DFT results

- α-MoO3(010)-supported Mo_5 cluster (bare support), best structure from the search, no reaction with the substrate: rev-vdW-DF2 (remark: the same calculation in r2SCAN+rVV10 missed its lab check; an atom lies within the surface; includes a change of depth between the clusters; a larger cell may hold a lower, longer shape) fragmentation energy, N → 3 + 2 atoms, both fragments adsorbed -0.65 eV
- Nb_5 cluster on monolayer MoSe2, best structure from the search, no reaction with the substrate: r²SCAN+rVV10 (remark: this method missed its lab check; rests on an intact structure that is metastable against reacting with the surface) fragmentation energy, N → 3 + 2 atoms, both fragments adsorbed 4.27 eV